Computed values

At the HISS level, the MnP-type palladium monogermanide (110) surface (9.1 Å thick film) shows a WF of 4.51 eV.